Computed values

| Compound | System | Functional | Remark | Total magnetization for charge state q = 0 [μB] |
|---|---|---|---|---|
| monoclinic hafnia | F interstitial neighboring a Ti substitutional on Hf | HSE06 hybrid DFT | the host may rearrange around Ti_Hf–F_i(0); Ti_Hf–F_i can rearrange into a lower defect | 1 |